Computed values

## HgMgO2 (R-3m), point defect V_{O}
HSE06 hybrid DFT results
remark: further charges may be stable
trap level Et − Ev (0/+): 1.41 eV
trap depth Ec − Et (0/+): 1.80 eV

## Mg3HgS4 (Pmn21), S vacancy, site 4b at 0.24 0.34 0.13
DD-RSH-CAM results
remark: further charges may be stable
trap level Et − Ev (0/2+): 2.36 eV
trap depth Ec − Et (0/2+): 1.70 eV

## anti-Ruddlesden-Popper Ca4Sb2O, point defect Ca_{i}
r2SCAN+rVV10 with HSE06 band edges results
remark: further charges may be stable
trap level Et − Ev (+/2+): 1.51 eV
trap depth Ec − Et (+/2+): 0.03 eV
trap level Et − Ev (0/+): 1.53 eV
trap depth Ec − Et (0/+): 0.01 eV

## α-aluminum oxide (R-3c), Zr_{Al}–Mg_{Al} complex
HSE06 hybrid DFT results
trap level Et − Ev (0/+): 0.38 eV
trap depth Ec − Et (0/+): 7.73 eV
trap level Et − Ev (−/0): 6.56 eV
trap depth Ec − Et (−/0): 1.54 eV
trap level Et − Ev (2−/−): 7.92 eV
trap depth Ec − Et (2−/−): 0.18 eV